Simulation summary

We ran hybrid DFT (HSE06) on Zr-site Ca neighboring O-site F (CaZr–FO) in monoclinic ZrO$_2$ (space group P2$_1$/c, monoclinic) (charge 0, spin 1/2, on the O site with 3 Zr at a mean 2.09 Å, about C1 symmetry, nucleus: F with 2 Zr at 2.11 to 2.25 Å and 1 Ca at 2.23 Å, part of the defect, 2.95 Å from the atom with the most spin) (remark: this charge is never the stable one; in a test radical the isotropic part was over 25% off the all-electron value) and found that its principal ¹⁹F hyperfine value (smallest in size) is -3.06 MHz, its principal ¹⁹F hyperfine value (middle in size) is -3.24 MHz, its principal ¹⁹F hyperfine value (largest in size) is 5.60 MHz and its core-polarization part of the isotropic ¹⁹F hyperfine coupling is -0.62 MHz.

When fluorine incorporated in place of oxygen in an amorphous In-Ga-O network (In-to-Ga ratio of 1 to 2) (O site originally coordinated by two Ga at 1.94 and 1.97 Å and one In at 2.19 Å) is calculated with HISS (remark: a learned potential made the glass; not checked against measurements; one site in one model), the reaction energy of filling the O vacancy (negative if favourable) (from ½F2, charge +2 when empty and +1 when filled, Fermi level at the conduction band minimum) is -4.42 eV.

We ran r2SCAN molecular dynamics on the recoil ejection of Al from the surface of F-modified Al(100) (0.8 F nm⁻² added to the bare surface) (outward kick perpendicular to the surface on the Al atom (8 Al-Al plus 1 Al-F surface bonds, 1.16 Å below the top atom), 1.27 nm² supercell at 0 K, one trajectory after 4.996 eV recoil) and found that its rise of the Al (at 9 fs) is 0.52 Å, its rise of the Al (at 19.08 fs) is 1.05 Å, its rise of the Al (at 29.83 fs) is 1.56 Å, its rise of the Al (at 41.45 fs) is 2.07 Å, its rise of the Al (at 51.93 fs) is 2.50 Å and its rise of the Al (at 65.77 fs) is 3.01 Å.

When the etch step (*Ge)SiH2F → *GeF + SiH2(g) (SiH2 leaving) on Ge(111) with a monolayer of H (one on each outermost Ge atom) (1.25 nm² supercell) is calculated with r2SCAN+rVV10 (remark: its k-points omit Γ, so the gap may be too wide; other bonds change too; the saddle covers only part of the step), the theoretical gap of the thin slab with its surface states (at the transition state) is 1.25 eV.

When C on the Si site neighboring Si-site Ti (CSi–TiSi) in 4H-SiC (most stable configuration of each charge state) is calculated with DD-r2SCAN (remark: not checked against measurements), the lowest principal value of the elastic dipole (positive if it expands the crystal) (charge -1, Fermi level at the valence band top) is -8.5 eV, the middle principal value of the elastic dipole (positive if it expands the crystal) (charge -1, Fermi level at the valence band top) is -4.7 eV and the highest principal value of the elastic dipole (positive if it expands the crystal) (charge -1, Fermi level at the valence band top) is 1.1 eV.

When Cl loss from adsorbed Si$_2$Cl$_6$ to give SiCl$_2$SiCl$_3$* and Cl* on the Co/Si termination of CoSi(100) after preadsorption of 3.4 CO/nm² (1.17 nm² surface supercell) is calculated with optB88-vdW//rev-vdW-DF2 (remark: the same calculation in rev-vdW-DF2 missed its lab check on clean surfaces' barriers), the activation barrier from the adsorbed reactant is 0.08 eV and the energy of the transition state less that on the clean surface, both relative to the gas is 0.53 eV.

We ran r2SCAN+rVV10 on the short-circuited TiN(111)/wz-Al$_{0.67}$Sc$_{0.33}$N(0001)/TiN(111) heterostructure with each electrode terminated by its Ti plane (8 cation planes thick, ordered alloy with zigzag chains of the rarer cation, rock-salt TiN strained to fit the film, abrupt single-domain model, with Nb in place of the metal of the electrode's first plane at its top interface, polarized toward the top interface, planes counted from the interface that the polarization points away from) (remark: not checked against measurements; the electrode is strained by up to 5.6%) and found that its density of states at the Fermi level in cation plane 7 is 0.010 per eV per cation and its density of states at the Fermi level in cation plane 8 is 0.034 per eV per cation.

When BP (F-43m) with Be on 3.12% of the B sites (1.3×10²¹ cm⁻³) (periodic array of neutral dopants, at the undoped r2SCAN lattice) is calculated with DFT (r2SCAN) (remark: not checked against measurements), the mean linear lattice strain if the cell were freed is 0.252 %, the linear lattice strain per dopant density is 1.88 Å³ and the theoretical change in the band gap from the dopants' lattice strain alone is 0.010 eV.

We ran ωB97M-V//ωB97X-D3(BJ) on the gas-phase dissociative ionization e⁻ + Cu(nacnac)(N2) → Cu(N2)⁺ + nacnac + 2 e⁻ (nacnac: N,N'-dimethyl-2,4-pentanediiminato) (remark: not checked against measurements) and found that its thermochemical threshold energy at 0 K is 10.65 eV.

When In-site Ag (AgIn) in bixbyite In$_2$O$_3$ (charge -1, spin 1/2, on the In site with 6 O at a mean 2.19 Å, about C2 symmetry, nucleus: O with 1 Ag at 2.12 Å and 3 In at 2.15 to 2.20 Å, 2.12 Å from the atom with the most spin, mean of 2 alike) is calculated with hybrid DFT (HSE06) (remark: the sign means little, as η is near 1), the quadrupole coupling eQVzz/h of ¹⁷O is -1.94 MHz and the field-gradient asymmetry η is 0.94.

When As on the Ga site neighboring Ga-site Cu (AsGa–CuGa) in GaAs (most stable configuration of each charge state) is calculated with DD-r2SCAN, the relaxation volume (charge +1, Fermi level at the valence band top) is -0.9 Å³, the relaxation volume (charge +1, Fermi level at the conduction band bottom) is 17.3 Å³, the slope of the formation energy with tensile biaxial strain in the (001) plane (charge +1, Fermi level at the valence band top, minimum over orientations) is -11 meV/%, the slope of the formation energy with tensile biaxial strain in the (001) plane (charge +1, Fermi level at the valence band top, maximum over orientations) is 36 meV/%, the slope of the formation energy with tensile strain under uniaxial stress along [110] (charge +1, Fermi level at the valence band top, minimum over orientations) is -16 meV/% and the slope of the formation energy with tensile strain under uniaxial stress along [110] (charge +1, Fermi level at the valence band top, maximum over orientations) is 52 meV/%.

When a C atom (in a molecule with no bond to the surface; bonded to 3 H and C) of intact adsorbed Si(nPr)Cl3 on bare (111)-oriented copper surface (surface concentration Γ = 1.14 nm⁻²) is calculated with r2SCAN+rVV10 (remark: at best metastable, as a reacted form is lower), the shortest bond length C-H is 1.09 Å, the longest bond length C-H is 1.10 Å, the bond length C-C is 1.52 Å and the height above the adsorbate-free surface's top heavy atom is 3.5 Å.